First-principles data

ZnO, fluorine–silver defect pair (F_O–Ag_Zn), charge +1, spin 1/2, about Cs symmetry, nucleus: Zn with 4 O at 1.96 to 1.99 Å, 3.25 Å from the atom with the most spin, mean of 2 alike by PBEsol on HSE06 geometries (remark: the isotropic part lacks core polarization) → isotropic ⁶⁷Zn hyperfine coupling a -3.58 MHz, axial ⁶⁷Zn hyperfine coupling b (A∥ = a + 2b) -0.76 MHz